Computed values

Zn₃Pb₅S₈ (Pm)
functional: GGA-PBEsol
electron effective mass m*: 0.37 m_e

CaZn2O3 (P3m1)
functional: rigid-ion Morse (force field)
wavenumber of the lowest-lying optical phonon at the Brillouin zone centre (negative if imaginary): 43.56 cm^-1

CuSc₄AlTe₈ (P-42m)
functional: GGA-PBEsol
volume: 33.4 Å³/atom

Ti5Mo4Cu (P4/mmm)
functional: GGA-PBEsol
DOS within ~0.2 eV of EF: 1.288 states/eV per atom

Ni₂CoAgIn₂ (Amm2), at the lattice parameters of Ni₂AuAgIn₂
functional: BEEF-vdW
DOS within ~0.2 eV of EF: 0.793 states/eV per atom
degree of spin polarisation around EF: -37.06 %
largest single-site spin moment (m_max): 1.857 μB

ordered Cs₀.₅K₀.₅NbO₃ (Amm2)
functional: r²SCAN
formation energy from the elements: -2.71 eV/atom

Cd3SiS2F6 (P-3m1)
functional: GLLB-SC
calculated energy gap: 5.09 eV

SrCuSBr (P4/nmm)
functional: PET-MAD-S 1.6+D3(BJ) (machine-learned potential)
C11: 33.58 GPa
C12: 54.40 GPa
C13: 27.49 GPa
C33: 74.01 GPa
C44: -8.11 GPa